Simulation summary

Task: estimate the PBEsol on HSE06 geometries result for a tin-vacancy complex (V_Si–Sn_Si) in c-silicon (charge +1, spin 1/2, about C2h symmetry, nucleus: Si with 4 Si at 2.36 to 2.39 Å, 3.92 Å from the atom with the most spin, mean of 2 alike) (remark: sensitive to the k-mesh).
Answer: atomic spin population (Voronoi partitioning) 0.012 electrons